Computed values

Q: What does r2SCAN meta-GGA give for CuAu-type NaBi (at a pressure of 1 GPa)?
A: The lowest optical phonon frequency at Γ (imaginary shown as negative) is 113.7 1/cm.

Q: What does DFT (PBEsol) give for Mn1 Zn3 (#221) (remark: not the ground state)?
A: The lowest optical phonon frequency at Γ (imaginary shown as negative) is 156.2 1/cm.

Q: What does DFT (PBEsol) give for C1 N1 Nb1 Ta1 (#156) (-3.6% biaxial strain parallel to (10-10))?
A: The lowest optical phonon frequency at Γ (imaginary shown as negative) is 101.0 1/cm.

Task: estimate the DFT (PBE) result for O6 Pb2 Ru1 Zr1 (#123).
Answer: lowest optical phonon frequency at Γ (imaginary shown as negative) -107.7 1/cm

Task: estimate the DFT (PBE) result for Bi1 Na1 O6 Zr2 (#38).
Answer: lowest optical phonon frequency at Γ (imaginary shown as negative) -29.71 1/cm

Q: What does PET-OMat-S (machine-learned potential) give for Ag1 O1 (#131) (+0.75% biaxial strain parallel to (001))?
A: The lowest optical phonon frequency at Γ (imaginary shown as negative) is 106.5 1/cm.

Task: estimate the CHGNet 0.3.0 (machine-learned potential) result for cubic CsGeBr3 (#221).
Answer: lowest optical phonon frequency at Γ (imaginary shown as negative) -122.2 1/cm

Task: estimate the MACE-MPA-0+D3(BJ) (machine-learned potential) result for CuSbPI (P3m1).
Answer: lowest optical phonon frequency at Γ (imaginary shown as negative) 15.03 1/cm